| crystal | symmetry | case | functional | remark | result |
|---|---|---|---|---|---|
| Zr<sub>3</sub>Sc<sub>3</sub>Rh<sub>4</sub>In<sub>6</sub> | Amm2, #38 | - | r2SCAN | - | electronic DOS in a window of about ±0.4 eV centered on the Fermi energy 0.553 states/eV per atom |
| InGa<sub>2</sub>BP<sub>4</sub> | Pm, #6 | - | PBEsol | - | energy relative to the Amm2 ordering -23.47 meV per atom |
| VAu4 | C2/m | -1.6% biaxial strain in the (001) plane | PBEsol | - | longest V–neighbour distance in the first coordination sphere 2.916 angstrom; strain component in the direction normal to (001) 2.195 % |
| TiPdNi<sub>2</sub>Ge<sub>2</sub> | P4mm, #99 | - | PBEsol | - | single-crystal elastic constant C13 149.0 GPa; single-crystal elastic constant C33 265.8 GPa; single-crystal elastic constant C44 33.78 GPa; highest spin moment of any atom 0.056 μ_B; Poisson's ratio (Voigt–Reuss–Hill average) 0.386; longitudinal sound velocity v<sub>l</sub> (polycrystalline) 5.146 km/s |
| In4Ga3P6Sb | R3m | - | B3PW91 | - | calculated E<sub>g</sub>^dir 0.736 eV |
| C<sub>5</sub>H<sub>5</sub>NTe<sub>3</sub> | P-1, #2 | -1.2% equibiaxial strain in (001) | HISS | - | calculated bandgap energy 0.97 eV |
| MnNi12Ag3 | P4/mmm | - | PBEsol | - | single-crystal elastic constant C13 159.7 GPa; single-crystal elastic constant C33 260.7 GPa; single-crystal elastic constant C44 118.0 GPa; highest spin moment of any atom 3.066 μ_B; Poisson's ratio (Voigt–Reuss–Hill average) 0.311; longitudinal sound velocity v<sub>l</sub> (polycrystalline) 5.606 km/s |
| Ca<sub>2</sub>ScNbO<sub>6</sub> | Fm-3m, #225 | using the Sr<sub>2</sub>ScNbO<sub>6</sub> cell parameters | DD-PBE0 | - | calculated E<sub>g</sub>^dir 4.544 eV |
| Ba<sub>2</sub>AlO<sub>3</sub>Br | P4/nmm, #129 | - | MACE-MPA-0 (machine-learned potential) | - | single-crystal elastic constant C44 6.05 GPa; Poisson's ratio (Voigt–Reuss–Hill average) 0.220; longitudinal sound velocity v<sub>l</sub> (polycrystalline) 3.185 km/s; transverse sound velocity v<sub>t</sub> of the polycrystalline aggregate 1.910 km/s; Debye temperature from elastic constants 231.5 K |
| BaSn<sub>3</sub>O<sub>4</sub> | P-62c, #190 | - | PBEsol | - | minimum optical phonon frequency ω<sub>min</sub> at the Γ point (imaginary modes negative) 56.81 cm^-1; relative permittivity ε<sub>r</sub> (electronic contribution, averaged over directions) 6.442; direction-averaged n(0) 2.538 |
| CaNbVO<sub>6</sub> | Cm, #8 | under +4.5% shear between [010] and [100] | HSE06 | - | onset of the high-absorption region (α ≥ 10/μm) 4.188 eV; spectral reflectance at 589 nm 13.74 %; index of refraction at 589 nm 2.178; Im(ñ) at 589 nm 0.000; index of refraction at 193 nm 2.625; Im(ñ) at 193 nm 0.791 |
| NiIrCu<sub>6</sub> | P4/mmm, #123 | - | MS-B86bl | doubtful: it includes the strain energy of another functional's geometry | formation energy 0.09 eV atom⁻¹ |
| Sc<sub>2</sub>GeO<sub>4</sub> | R-3m, #166 | under an applied pressure of 4.5 GPa | r2SCAN | - | direction-averaged hole mass m<sub>h</sub> (harmonic mean) 2.272 mₑ |
| Cu<sub>2</sub>ZnO<sub>4</sub> | I4<sub>1</sub>/a, #88 | - | PBEsol+D3(BJ) | - | calculated E<sub>g</sub>^dir 0.705 eV |
| MnFe2Ge3 | Cmmm | - | r2SCAN | - | total magnetic moment per atom 1.06 μB per atom |
| Pd<sub>6</sub>PTe<sub>2</sub> | I4mm, #107 | - | r2SCAN | - | formation energy -0.25 eV atom⁻¹ |